Computed values

compound & space group & method & volume [Å³ per atom] \\
\hline
AlCoIrMn & F-43m, cubic & SevenNet-0 (machine-learned potential) & 13 \\
Rh5IrWV & Amm2, orthorhombic & r2SCAN & 14 \\
Mg4Ca3BaP4H4 & I4mm, tetragonal & PET-OMat-S (machine-learned potential) & 19 \\
AuAg7Ti4 & I4mm, tetragonal & r2SCAN & 17 \\
Fe4Te3SeS4 & Cm, monoclinic & PBEsol & 17 \\
Pd8Pt2Rh & C2/m, monoclinic & PET-MAD-S 1.6 (machine-learned potential) & 15 \\
Al8Pt6Si & R-3, rhombohedral & AM05 & 16 \\
In4SrBaO8 & Pm, monoclinic & rSCAN & 15 \\